First-principles data

* free-standing Hf0.5Zr0.5O2 slab (parent phase: tetragonal P42/nmc, orientation: (100), cation layers: 8), indexing cell 3.6 × 3.6 × 5.2 Å, alternate-plane Hf/Zr order, substitution per face: 1 NH for O per 37 Å²: r²SCAN+rVV10 (remark: not checked against measurements; the film left that phase as it relaxed, and what it became depends on the search) ⟨M–NH⟩ bond length for surface NH shared by 3 metal centers 2.26 Å, Bader group charge averaged over surface NH species with 3-fold cation coordination -1.20 e, ⟨d_M–O⟩ for surface μ_3-O 2.13 Å, average q_Bader of surface O bound to 3 cations -1.32 e